First-principles data

| Formula | System | Theory | Remark | Br-Ti ICOHP (avg.), added Br attached to 1 Ti [eV] | Mean Br-Ti bond order (ICOBI) for added Br bonded to 1 Ti |
|---|---|---|---|---|---|
| anatase TiO₂(001) with 10.9 HBr per nm² adsorbed on the clean surface | 1.28 nm² cell | r²SCAN+rVV10 | a lower structure may exist; a rebuilt layer, which a real surface needn't reach; from a provisional projection; the starting surface has a lower form | -3.74 | 0.86 |